Simulation summary

Within PBEsol+D3(BJ), akimotoite (MgSiO3) in R-3 (remark: doubtful: it includes the strain energy of another functional's geometry) is found to have a relative energy E_rel (reference: Cmcm structure) of -106.7 meV atom⁻¹.

Within MS1, MgMoO4 in C2/c (remark: doubtful: it includes the strain energy of another functional's geometry) is found to have a relative energy E_rel (reference: Cmcm structure) of 49.49 meV atom⁻¹.

CoB in I41/amd was studied in MACE-MPA-0 (machine-learned potential), where its relative energy E_rel (reference: Cmcm structure) equals -5.61 meV atom⁻¹.

Within HSE12s, ZrSi2 in I4/mmm (remark: doubtful: it includes the strain energy of another functional's geometry) is found to have a relative energy E_rel (reference: Cmcm structure) of 321.4 meV atom⁻¹.

InVO4 in Pnc2 was studied in DFT-LDA (remark: doubtful: it includes the strain energy of another functional's geometry), where its relative energy E_rel (reference: Cmcm structure) equals 16.91 meV atom⁻¹.

NbSi in P213 was studied in r2SCAN+rVV10 (remark: doubtful: it includes the strain energy of another functional's geometry), where its relative energy E_rel (reference: Cmcm structure) equals 133.8 meV atom⁻¹.

HfSi in F-43m was studied in RPA@r2SCAN, where its relative energy E_rel (reference: Cmcm structure) equals 1333 meV atom⁻¹.

Within DFT-LDA, ZrSi in Fm-3m (remark: doubtful: it includes the strain energy of another functional's geometry) is found to have a relative energy E_rel (reference: Cmcm structure) of 276.4 meV atom⁻¹.

Within BLYP, MgSeO4 in I-4 (remark: doubtful: it includes the strain energy of another functional's geometry) is found to have a relative energy E_rel (reference: Cmcm structure) of -16.50 meV atom⁻¹.

Within OFR2, low-cristobalite AlPO4 is found to have a relative energy E_rel (reference: Cmcm structure) of -15.07 meV atom⁻¹.